First-principles data

Task: estimate the scalar-relativistic r2SCAN result for a pair of neutral Ag and Ba atoms in vacuum (lowest electronic state found, positive if the Ba end is positive).
Answer: dipole moment at R = 1.4 Å 7.11 D, dipole moment at R = 1.5 Å 7.36 D, dipole moment at R = 1.6 Å 7.45 D, dipole moment at R = 1.8 Å 7.44 D, dipole moment at R = 2 Å 2.12 D and dipole moment at R = 2.2 Å 2.33 D

Task: estimate the ωB97X-D3(BJ) result for gaseous W(OSiH2OSiH2Cl)Cl4.
Answer: dipole moment 2.80 D

Q: What does ωB97X-D3(BJ) give for gaseous MoO(OSi(OSiH3)3)Cl3?
A: The dipole moment is 3.25 D.

Q: What does PBE0-D3(BJ) give for gaseous Mo(SiMe3)F5?
A: The dipole moment is 4.31 D, the highest occupied molecular orbital (HOMO) energy is -7.70 eV, the computed H-L gap is 3.82 eV, the ZPE correction to the electronic energy is 324.6 kJ/mol, the standard entropy S° at 298 K is 509 J/(mol K) and the wavenumber of the strongest IR-active mode in the harmonic approximation is 711 1/cm.

Task: estimate the ωB97M-V without VV10//ωB97X-D3(BJ) result for gaseous Si(OH)2(OEt)2 (name: diethoxydihydroxysilane).
Answer: dipole moment 0.35 D

Q: What does scalar-relativistic r2SCAN give for a pair of neutral Zr and Nb atoms in vacuum (lowest electronic state found, positive if the Nb end is positive)?
A: The dipole moment at R = 1.3 Å is -0.04 D, the dipole moment at R = 1.4 Å is -0.20 D, the dipole moment at R = 1.5 Å is -0.37 D, the dipole moment at R = 1.6 Å is -0.53 D, the dipole moment at R = 1.8 Å is -0.54 D and the dipole moment at R = 2 Å is -0.71 D.

Task: estimate the PBE0-D3(BJ) result for gaseous [B(SH)3]2.
Answer: dipole moment 0.29 D, highest occupied molecular orbital (HOMO) energy -7.49 eV, computed H-L gap 6.53 eV, ZPE correction to the electronic energy 178.3 kJ/mol, standard entropy S° at 298 K 501 J/(mol K) and wavenumber of the strongest IR-active mode in the harmonic approximation 779 1/cm

Task: estimate the PBE0-D3(BJ) result for gaseous AlHI2.
Answer: electric dipole moment 0.58 D, highest occupied molecular orbital energy -7.81 eV, computed H-L gap 5.89 eV, zero-point correction 22.7 kJ/mol and standard entropy S° at 298 K 326 J/(mol K)

Task: estimate the PBE0-D3(BJ) result for gaseous Ge(OtBu)2.
Answer: dipole moment 1.60 D, highest occupied molecular orbital (HOMO) energy -7.03 eV, computed H-L gap 5.63 eV, ZPE correction to the electronic energy 659.8 kJ/mol, standard entropy S° at 298 K 502 J/(mol K) and wavenumber of the strongest IR-active mode in the harmonic approximation 979 1/cm

Q: What does PBE0-D3(BJ) give for gaseous TaH2?
A: The dipole moment is 1.83 D, the highest occupied molecular orbital (HOMO) energy is -5.29 eV, the computed H-L gap is 2.80 eV, the ZPE correction to the electronic energy is 25.4 kJ/mol, the standard entropy S° at 298 K is 246 J/(mol K) and the wavenumber of the strongest IR-active mode in the harmonic approximation is 1794 1/cm.

Task: estimate the ωB97M-V without VV10//ωB97X-D3(BJ) result for gaseous ZnH(NHtBu) (name: (tert-butylamido)hydridozinc).
Answer: dipole moment 0.65 D

Task: estimate the ωB97M-V without VV10//ωB97X-D3(BJ) result for gaseous GaO (name: gallium monoxide).
Answer: dipole moment 3.87 D